Computed values

- gaseous WO2(NEt2)2, name: bis(diethylamido)dioxotungsten: ωB97M-V without VV10//ωB97X-D3(BJ) (remark: not checked against measurements) mean static electronic polarizability 24.2 Å³
- gaseous BCl2(hfac), name: dichloro(hexafluoroacetylacetonato)borane: ωB97M-V without VV10//ωB97X-D3(BJ) (remark: not checked against measurements) mean static electronic polarizability 16.9 Å³